{"formula": "non-crystalline Al2O3 with 7.2 surface OH groups per square nanometer", "case": "reaction Mo(CO)6 → Mo(CO)5* + CO at a full inhibitor layer of butylamine (bound by BuNH2 + OH* → C4H10N* + H2O; 3.6 per nm²), less one molecule per cell,, 1.11 nm² cell, gas at 10 Pa", "xc": "transition-state theory on r²SCAN+rVV10", "remark": "not checked against measurements; an unconfirmed saddle; one patch of a glass that a learned potential made; the separated products may be too high; the slab has a lower form; with estimated vibrations", "log10 of the net rate per site in s⁻¹ at 150 °C, ignoring competing reactions": -6.3, "log10 of the net rate per site in s⁻¹ at 250 °C, ignoring competing reactions": -5.1, "log10 of the net rate per site in s⁻¹ at 350 °C, ignoring competing reactions": -4.2}
{"formula": "hydroxylated monoclinic ZrO2(-111), with 4.5 bridging OH per nm², carrying the product of O-H* + MoO2Cl2 → O-MoO2Cl* + HCl", "case": "reaction MoO2Cl* + H2 → (MoO2Cl·H2)* (with its H-H bond parted), 1.33 nm² cell, gas at 10 Pa", "xc": "transition-state theory on HSE06-D3(BJ)//r²SCAN+rVV10", "remark": "not checked against measurements; a structure isn't fully relaxed; the precursor's own reaction is doubtful; the product can fall back, so it assumes a further step that takes 1 s; with estimated vibrations", "log10 of the net rate per site in s⁻¹ at 150 °C, ignoring competing reactions": -16.7, "log10 of the net rate per site in s⁻¹ at 250 °C, ignoring competing reactions": -13.0, "log10 of the net rate per site in s⁻¹ at 350 °C, ignoring competing reactions": -10.5, "log10 of the net rate per site in s⁻¹ at 450 °C, ignoring competing reactions": -9.0}
{"formula": "model SiOCH: methylated a-SiO2, 2.8 Si-CH3 nm⁻², 1.4 OH nm⁻²", "case": "reaction C-H* + RuO4 → C-(RuO4·H)* at a full inhibitor layer of butylphosphonic acid (bound by BuPO3H2 + OH* → PC4H10O3* + H2O; 0.7 per nm²), 1.45 nm² cell, gas at 10 Pa", "xc": "transition-state theory on ωB97M-V//r²SCAN+rVV10", "remark": "not checked against measurements; its electronic state is in doubt; one patch of a glass that a learned potential made; the slab may have a lower form; with estimated vibrations", "log10 of the net rate per site in s⁻¹ at 150 °C, ignoring competing reactions": -10.1, "log10 of the net rate per site in s⁻¹ at 250 °C, ignoring competing reactions": -8.1, "log10 of the net rate per site in s⁻¹ at 350 °C, ignoring competing reactions": -6.7}
{"formula": "non-crystalline HfO2 with 6.7 surface OH groups per square nanometer", "case": "reaction HfCp(NMe2)3 → HfCp(NMe2)3* (between the inhibitors; HfCp(NMe2)3 = (cyclopentadienyl)tris(dimethylamido)hafnium) at a full inhibitor layer of 1,3-dimethylimidazol-2-ylidene (bound by IMe + H* → C5H9N2*; 0.8 per nm²), 1.19 nm² cell, gas at 10 Pa", "xc": "transition-state theory on r²SCAN+rVV10", "remark": "not checked against measurements; from a constrained structure, not a true saddle; one patch of a glass that a learned potential made; the product can fall back, so it assumes a further step that takes 1 s; the top may be a constrained point on the way into the layer; with estimated vibrations", "log10 of the net rate per site in s⁻¹ at 150 °C, ignoring competing reactions": 2.2, "log10 of the net rate per site in s⁻¹ at 250 °C, ignoring competing reactions": -2.1, "log10 of the net rate per site in s⁻¹ at 350 °C, ignoring competing reactions": -5.0}